Within r2SCAN+rVV10, Na single atom + 2 V_S2 (adjacent columns) in free-standing 1H-WS2 monolayer (in its adsorbed configuration) is found to have a shortest Na-S distance of 3.16 Å.